Simulation summary

Within r²SCAN, Co<sub>3</sub>SiN<sub>4</sub> (Pmn2<sub>1</sub>) is found to have a D<sub>calc</sub> of 5.30 g/cc, a signed distance to the hull of all other phases (positive above) of 198 meV/atom, an E<sub>coh</sub> of 4.93 eV atom⁻¹ and a D(E<sub>F</sub>) of 0.24 per eV per atom.